Computed values

| compound | case | theory | shortest W–W bond length [Å] | d_max(W–W) [Å] | length of the shortest tungsten–carbon bond to the adsorbate [Å] | longest W–C(ads) bond length [Å] |
|---|---|---|---|---|---|---|
| W(110) (clean surface) | surface W atom (bonded to 10 W, and to 2 C of the adsorbate; 0.1 Å above the adsorbate-free surface's top heavy atom; one of 2 alike) beside intact adsorbed benzene, adsorbate coverage of 0.88 per nm² | r2SCAN+rVV10 | 2.74 | 3.18 | 2.20 | 2.52 |